Calculated properties

HSE06 gives Ga-on-As substitution close to the interface of a pseudomorphic In0.5Ga0.5As layer on InP(001) (1.0 Å into the In0.5Ga0.5As from interface 1, at a site bonded to 1 Ga + 3 In) (remark: one site in one model; one charge is only metastable; not converged with the cell's size; this method missed its lab check) a transition level above valence band of InP (+1/0) of 0.37 eV and a transition level below conduction band of InP (+1/0) of 0.95 eV.

r²SCAN predicts that an interfacial In dangling bond backed by two P and one O, with F added, in HfO2 on In-terminated InP(001) (1.0 Å into the InP from interface 2, the lower cation-terminated (001) face of InP against HfO2) (remark: one site in one model; one charge is only metastable; a lower structure may be missing; the passivant also bonds to other atoms; its depth differs with its charge; the same calculation in HSE06 missed its lab check) has a transition level above valence band of InP (+1/0) of -0.79 eV.

r²SCAN gives a single O vacancy near where Al2O3 meets the In-terminated (001) face of InP (0.1 Å into the amorphous Al2O3 from interface 1, the upper cation-terminated (001) face of InP against Al2O3, at a site bonded to 1 Al + 2 In) (remark: one site in one model; a metastable level in HSE06; includes a wider rearrangement of the stack; not converged with the cell's size; the same calculation in HSE06 missed its lab check) a transition level above valence band of InP (+1/0) of 0.01 eV.